DFT results

| formula | space group | functional | enthalpy of formation [eV per atom] |
|---|---|---|---|
| RbAgC2 | P4/mmm | vdW-DF2 | -0.01 |